Simulation summary

SnHf6C [R-3] by DFT-r2SCAN => reflectivity at 450 nm 46 %, reflectivity at 550 nm 48 %, reflectivity at 633 nm 52 %, reflectivity at 650 nm 51 %
CuAg7 [R-3m] by DFT-r2SCAN => Cu-3d N(EF) per eV per Cu atom 0.087, Ag-4d N(EF) per eV per Ag atom 0.038
C2H10Ga2Ge4N2O12 [P-1] by r2SCAN+rVV10 => average QTAIM charge of N -1.17 e, average QTAIM charge of H 0.34 e, average QTAIM charge of Ga 1.98 e, average QTAIM charge of Ge 2.50 e, average QTAIM charge of C 0.30 e, average QTAIM charge of O -1.30 e
MoPd4Pt4 [I4/mmm] by DFT-r2SCAN => modulus of elasticity in shear 82.0 GPa, E 221 GPa, Poisson ratio (ν) 0.35, ρ 16 g/cm3, incompressibility K 244 GPa, elastic anisotropy (universal index) 0.52
Sc2TeS2 [Immm] by r2SCAN+rVV10 => effective electron mass in the c direction 0.45 mₑ, effective electron mass in the b direction 0.75 mₑ, electron m* (∥ a) 1.0 mₑ
C14H16B2F4N4 [P2_1/c] by r2SCAN+rVV10 => theoretical bandgap 1.9 eV
MgGaSi [Pnma] by DFT-r2SCAN => magnitude of CQ(Ga) 8.10 MHz, highest-frequency Ga NQR line 4.60 MHz, Vzz(Si) 2.42 ×10²¹ V/m², ηQ(Si) 0.84
La2Rh4GaSb3 [P-4m2] by DFT-r2SCAN => DOS at EF with SOC 0.59 per eV per atom
Al2CuIr [Cmme] by DFT-r2SCAN => free-carrier plasma frequency 1.94 eV, rms band velocity at the Fermi level 4.73 ×10⁵ m/s, electrical resistivity times electron MFP 75.5 ×10⁻¹⁶ Ω m², lowest Drude plasma frequency 1.76 eV, maximum plasma energy ħω_p 2.13 eV, ρ × λ (best axis) 55.8 ×10⁻¹⁶ Ω m²
PtBa4O6 [R-3c] by DFT-r2SCAN => 5p-projected electron count per Ba site in the occupied bands 5.8, occupied Ba 5p band centre relative to the VBM -11.63 eV, 5d-projected electron count per Pt site in the occupied bands 7.7, occupied Pt 5d band centre relative to the VBM -3.66 eV, 2p-projected electron count per O site in the occupied bands 5.2, occupied O 2p band centre relative to the VBM -2.35 eV
K2HBO2 [Cmc2_1] by DFT-r2SCAN => ⟨V_Bader⟩(K) 20.2 Å^3, ⟨V_Bader⟩(H) 9.1 Å^3, ⟨V_Bader⟩(B) 2.4 Å^3, ⟨V_Bader⟩(O) 19.7 Å^3
TaAlCa2O6 [I4/m] by DFT-r2SCAN => cell volume per atom 11 Å^3/atom
AlBiBaS4 [P2_1/m] by r2SCAN+rVV10 => cell volume per atom 26 Å^3/atom
CoMg [Fd-3m] by DFT-r2SCAN => Co-3d N(EF) per eV per Co atom 1.09
Cs3TlSe3 [C2/m] by r2SCAN+rVV10 => formation energy per atom -1.1 eV atom⁻¹
InRh4Nb3 [Pmma] by DFT-r2SCAN => hyperbolic spectral bandwidth Δ(ħω) 0.00 eV, mean imaginary part of the interband dielectric function from 800 to 2500 nm 61